compound & case & theory & remark & nuclear quadrupole coupling constant C_Q of ¹⁷O [MHz] \\
\hline
InGaZnO$_4$ (amorphous) & O atom (bonded to 2 In and 1 Ga; 2.55 Å from the defect) at an O vacancy holding one H (charge -1; as H on metal; the missing O was bonded to 3 In and 1 Zn; nearest metals Zn at 1.7 Å, In at 2.0 Å, In at 2.3 Å, In at 2.3 Å and Zn at 3.0 Å) & HSE06 on r2SCAN geometries & such values missed their lab check; a learned potential made the glass; it may ionize in a larger cell; metals trap two of the electrons, and in HSE06 such forms are almost never as stable as charge +1 & 4.21 \\